Computed values

compound & system & method & remark & bond length averaged over the stretching bonds [Å] \\
\hline
amorphous SiO₂ surface model (OH coverage = 4.1 nm⁻²) & band of the Hf-O stretch of OH bonded to Hf (mixed with the motion of the slab's own bonds; the higher in wavenumber of 2 such; one mode per cell) at the reacting site before the step O-H* + O-Hf(OH)3* → (O)2Hf(OH)2* + H2O (earlier: HfCl4 binds at O-H and loses Cl as HCl, then H2O replaces the grafted group's Cl with OH, releasing HCl (three times)), 1.5 nm² cell & PBEsol & one small patch, and a learned potential made the glass & 1.916 \\